tetragonal TaNbSn4 (space group I422, no. 97), +3% isotropic strain within the (110) plane by HSE12s → computed VBM–CBM gap 0.00 eV
BaIrGeO6 (space group P312), +1% biaxial strain in the (0001) plane by r²SCAN → computed VBM–CBM gap 0.00 eV
monoclinic Ru4Pt2NiAl7 (space group C2/m, no. 12) by HISS → computed VBM–CBM gap 0.00 eV
trigonal SrSbAsO6 (space group P-31m, no. 162) by GW (G0W0@r2SCAN) → computed VBM–CBM gap 5.50 eV
Ir2CoPdSi2 (space group P3m1) by HISS → computed VBM–CBM gap 0.00 eV
tetragonal BaLaN (space group P4/nmm, no. 129) by HSE → computed VBM–CBM gap 0.00 eV
orthorhombic KAsHf2O6 (space group Amm2, no. 38), pressurized to 6 GPa by PBE0@PBE → computed VBM–CBM gap 5.85 eV
monoclinic CsAg2AuS2 (space group C2/c, no. 15) by r2SCANh → computed VBM–CBM gap 2.69 eV
cubic Ca3GeO5 (space group P-43m, no. 215), -1.5% isotropic strain within the (001) plane by HSE → computed VBM–CBM gap 4.07 eV
monoclinic Al6N2P3As (space group Cm, no. 8) by HSE12s → computed VBM–CBM gap 1.13 eV
trigonal HgBe3S3Te (space group P3m1, no. 156) by GGA-PBEsol → computed VBM–CBM gap 0.47 eV
cubic Pd3Sb (space group Pm-3m, no. 221) by GGA-PBEsol → computed VBM–CBM gap 0.00 eV
CsLaSTe (space group R3m) by DFT-LDA → computed VBM–CBM gap 1.52 eV
rhombohedral In3Te4 (space group R-3m, no. 166), under +2.25% shear between [11-20] and [0001] by HSE06+D3(BJ) → computed VBM–CBM gap 0.00 eV
tetragonal Ti4RuFe3 (space group I4/mmm, no. 139), biaxially strained by -2.25% in the (001) plane, cell otherwise fixed by r²SCAN → computed VBM–CBM gap 0.00 eV
monoclinic Ca2Hg3Cu2 (space group C2/m, no. 12) by AM05 → computed VBM–CBM gap 0.00 eV